Simulation summary

crystal & space group & functional & formation energy from the elements [eV/atom] \\
\hline
rhombohedral Ba₂CuO₂Br & R-3m & r²SCAN+rVV10 & -2.28 \\
orthorhombic Rb₃AuSe₂ & Ibam & DFT-PBE & -0.90 \\
triclinic Na₂ZrSi₂O₇ & P-1 & DFT-HSE06 & -2.86 \\
triclinic K₃SiCl₆ & P-1 & r²SCAN+rVV10 & -1.88 \\